orthorhombic Mg4La2AuAg(110) [Amm2] (film 9.9 angstroms in thickness) was studied in r²SCAN+SOC, where its work function equals 3.45 eV.
cubic YScInAl(110) [F-43m] (film 12.5 angstroms in thickness) was studied in DFT (r2SCAN), where its work function equals 3.68 eV.
Within DFT (r2SCAN), monoclinic TiWNi2Si2(100) [P2_1/m] (film 12.1 angstroms in thickness) is found to have a work function of 2.90 eV.
rhombohedral RhPt3Pd3(0001) [R-3] (film 9.0 angstroms in thickness) was studied in hybrid DFT (HSE06), where its work function equals 5.42 eV.